Calculated properties

With r²SCAN with spin-orbit coupling, we obtain for CoGa3 (P42/mnm) (temperature: 300, doping: 20) a conductivity effective mass at an electron concentration of 10²⁰ cm⁻³ and 300 K of 0.44 m_0 and a transport effective mass of holes for p = 10²⁰ cm⁻³ at 300 K of 0.49 m_0.
Calculations on half-Heusler TiPtGe (F-43m) (temperature: 300, doping: 20) with r²SCAN with spin-orbit coupling yield a conductivity effective mass at an electron concentration of 10²⁰ cm⁻³ and 300 K of 0.68 m_0, a power factor S²σ at optimal electron doping at 300 K for a relaxation time of 10 fs of 10.8 μW/(cm K²), a (S²σ)_max for electron doping along the highest-PF axis (CRTA, τ = 10 fs, T = 300 K) of 10.8 μW/(cm K²), a transport effective mass of holes for p = 10²⁰ cm⁻³ at 300 K of 1.23 m_0, a maximum p-type power factor at 300 K (τ = 10 fs) of 10.0 μW/(cm K²) and a (S²σ)_max for hole doping along the highest-PF axis (CRTA, τ = 10 fs, T = 300 K) of 10.0 μW/(cm K²).
Calculations on stannite-type SnCdCu2S4 (temperature: 300, doping: 20) with r²SCAN with spin-orbit coupling yield a conductivity effective mass at an electron concentration of 10²⁰ cm⁻³ and 300 K of 0.29 m_0, a power factor S²σ at optimal electron doping at 300 K for a relaxation time of 10 fs of 1.0 μW/(cm K²), a (S²σ)_max for electron doping along the highest-PF axis (CRTA, τ = 10 fs, T = 300 K) of 1.2 μW/(cm K²), a transport effective mass of holes for p = 10²⁰ cm⁻³ at 300 K of 1.06 m_0, a maximum p-type power factor at 300 K (τ = 10 fs) of 16.0 μW/(cm K²) and a (S²σ)_max for hole doping along the highest-PF axis (CRTA, τ = 10 fs, T = 300 K) of 17.1 μW/(cm K²).
Calculations on Pd3Si (#62) (temperature: 300, doping: 20) with r²SCAN with spin-orbit coupling yield a conductivity effective mass at an electron concentration of 10²⁰ cm⁻³ and 300 K of 0.42 m_0 and a transport effective mass of holes for p = 10²⁰ cm⁻³ at 300 K of 0.36 m_0.